First-principles data

1. tetragonal Sr<sub>2</sub>Ag<sub>2</sub>MgO<sub>2</sub>Se<sub>2</sub> (I4/mmm): MN15 theoretical E<sub>g</sub>^dir 3.399 eV
2. Sr2AlNbO6 (Fm-3m): LAK heat of formation -3.28 eV/atom
3. rhombohedral CdLuAsS (R3m): DFT-PBEsol (remark: without LO-TO splitting) highest-frequency Γ mode without LO–TO splitting 284 cm-1
4. hexagonal BaNi<sub>3</sub>Li<sub>2</sub> (P6/mmm): HSE12s theoretical band-gap energy 0.00 eV
5. orthorhombic ScPdSi (Pnma): DFT-PBEsol (remark: without LO-TO splitting) highest-frequency Γ mode without LO–TO splitting 360 cm-1
6. monoclinic In<sub>4</sub>AlGaP<sub>2</sub>As<sub>4</sub> (Cm): DFT-PBEsol bulk modulus K 63 GPa
7. Ta2HfW5 (P-4m2): PBEsol+SOC electronic DOS in a window of about ±0.2 eV centered on the Fermi energy 0.680 states/eV per atom
8. tetragonal NbVMo<sub>2</sub> (P4/mmm): DFT-r2SCAN elastic constant C<sub>13</sub> 151.0 GPa, elastic constant C<sub>33</sub> 383.6 GPa, elastic constant C<sub>44</sub> 48.90 GPa, polycrystalline Poisson's ratio ν (Hill average) 0.359, polycrystalline P-wave velocity 6.019 km s⁻¹, speed of sound (shear waves, polycrystal) 2.826 km s⁻¹
9. trigonal ordered Hf<sub>0.5</sub>Ti<sub>0.5</sub>SnC<sub>2</sub> (P3m1), (11-20) biaxial strain, ε = -2%: DFT-PBEsol min. optical phonon freq. at Γ (imag. as negative) 53.85 cm-1
10. rhombohedral Pt<sub>3</sub>SSe<sub>5</sub> (R3): DFT-r2SCAN electronic DOS in a window of about ±0.4 eV centered on the Fermi energy 0.149 states/eV per atom
11. tetragonal FrLiHgS<sub>2</sub> (I-4m2), +1.5% [110]/[001] shear strain: DFT-r2SCAN ΔE vs. the undeformed cell 0.261 meV/atom, shear component of the stress tensor 0.211 GPa
12. monoclinic CaMg<sub>3</sub>Se<sub>4</sub> (Cm), under 2 GPa pressure: DFT-r2SCAN a 13.76 Å, b 4.503 Å, c-axis length 8.079 Å, mass density 3.514 g/cm3, avg. NN distance r<sub>NN</sub> 2.614 Å, shortest Mg–neighbor distance in the first coordination shell 2.520 Å
13. A15 Nb3Ge (Pm-3n), +1.5% uniaxial strain along [110]: SevenNet-l3i5 (machine-learned potential) ΔE vs. the undeformed cell 2.090 meV/atom, tension-positive uniaxial stress 2.550 GPa
14. tetragonal ordered InP<sub>0.6</sub>Sb<sub>0.4</sub> (I-4m2): DFT-PBEsol volume per atom 28.8 Å^3/atom
15. rhombohedral TaTi<sub>5</sub>C<sub>3</sub> (R3): DFT-PBEsol electronic DOS in a window of about ±0.2 eV centered on the Fermi energy 0.940 states/eV per atom, elastic constant C<sub>11</sub> 352.5 GPa, elastic constant C<sub>12</sub> 51.83 GPa, elastic constant C<sub>13</sub> 66.50 GPa, elastic constant C<sub>33</sub> 304.9 GPa, elastic constant C<sub>44</sub> 3.35 GPa
16. tetragonal ordered Rb<sub>1.5</sub>K<sub>0.5</sub>Te (P-4m2): HSEsol theoretical band-gap energy 2.57 eV